First-principles data

formula  symmetry  system  functional  result
U3AsP3  R3c  -  r²SCAN  E_form -1.18 eV per atom
Mn2PdGe  P4/mmm  -  r²SCAN  maximum spin polarization of the current over all directions 0.0 %; largest altermagnetic splitting between spin-up and spin-down bands 0.00 eV; mean altermagnetic band splitting 0.000 eV; E(lowest non-altermagnetic order) − E(lowest altermagnetic order) -21.6 meV per magnetic atom
Sc2Pb  P63/mmc  -  r²SCAN  E_form -0.49 eV per atom
Tl2PbBr4  I-42d  -  r2SCAN+rVV10  mass per unit volume 7.05 g/cm3; energy above the lowest-energy combination of other phases 26 meV atom⁻¹; cohesive energy of the solid 2.95 eV per atom
LiWO3  R3c  -  r²SCAN  total magnetic moment per atom 0.00 μB per atom
BaIn2Se4  P4/nbm  -  r²SCAN  E_form -1.25 eV per atom
MnTaO3F  Cc  -  r2SCAN+U  maximum spin polarization of the current over all directions 0.0 %; largest altermagnetic splitting between spin-up and spin-down bands 0.00 eV; mean altermagnetic band splitting 0.000 eV; E(lowest non-altermagnetic order) − E(lowest altermagnetic order) -0.7 meV per magnetic atom
NaRuO3  C2/m  -  r2SCAN+rVV10  mass per unit volume 4.33 g/cm3; cohesive energy of the solid 4.63 eV per atom
CoCr4O10  P4_2/mnm  -  r2SCAN+U  G 115 GPa; E 297 GPa
HfVF6  Fm-3m  -  r2SCAN+rVV10  mass per unit volume 4.29 g/cm3; energy above the lowest-energy combination of other phases 34 meV atom⁻¹; cohesive energy of the solid 5.80 eV per atom
LiCuO2  R-3m  -  r²SCAN  mass per unit volume 4.97 g/cm3; cohesive energy of the solid 4.05 eV per atom
cobalt phosphosulfide  P2_1/c  non-spin-polarized  r²SCAN  average volume per atom 13.4 Å³ per atom
ordered Hg0.5Cd0.5Se  P2_12_12_1  -  r2SCAN+rVV10  compression modulus 22 GPa
NaAlSi5  Cmc21  -  r2SCAN+D3  total magnetic moment per atom 0.00 μB per atom
Mn4Be3  P6/mmm  double counting: fixed, kelvin: 600  PBEsol+DMFT at 600 K with a fixed double counting, paramagnetic  Eg (DMFT, paramagnetic) 0.0 eV; DMFT quasiparticle mass enhancement m*/mb 2.2; γ_DMFT per f.u. 26.9 mJ/(mol K²); long-time local moment from DMFT 1.4 Bohr magnetons; equal-time local moment from DMFT 2.51 Bohr magnetons
A15 trivanadium silicide  -  element: N  r²SCAN  average N binding energy at interstitial sites 2.10 eV per atom; relative volume change on filling with nitrogen 13.7 %; decomposition energy after filling with nitrogen (negative if stable) 84 meV atom⁻¹
TlHgCl2  I4/mmm  -  r2SCAN+rVV10  total magnetic moment per atom 0.00 μB per atom
Cs2AgBaCl6  Fm-3m  -  r²SCAN  total magnetic moment per atom 0.10 μB per atom
SrCu3O4  Pm-3n  -  r²SCAN  total magnetic moment per atom 0.00 μB per atom
Ba2TiReO6  Fm-3m  -  r²SCAN  average volume per atom 13.0 Å³ per atom
GdMn3V4O12  Im-3  -  r2SCAN+U  maximum atomic magnetic moment μ_max 6.90 Bohr magnetons; net magnetization 0.73 T
Rb3VO(CO3)(O2)2  Cm  -  HSE06  calculated energy band gap 4.13 eV
TiICl2  C2/m  -  r2SCAN+U  E_form -1.58 eV per atom
K3UO2F5  I4_1/a  -  r²SCAN  optical dielectric constant calculated with r2SCAN 2.30